{"formula": "solid Cu(C5H2F7N2)2 (C5H2F7N2 has SMILES N=C(C(F)=C([NH-])C(F)(F)F)C(F)(F)F)", "case": "crystal of discrete molecules packed in P42/n, 4 f.u. in the primitive cell", "xc": "rev-vdW-DF2", "mean Cu–N bond distance [Å]": 1.957, "shortest F···H contact between neighbouring molecules [Å]": 2.36, "minimum intermolecular F–F distance [Å]": 2.74, "shortest F···N contact between neighbouring molecules [Å]": 3.03, "shortest Cu···C contact between neighbouring molecules [Å]": 3.58}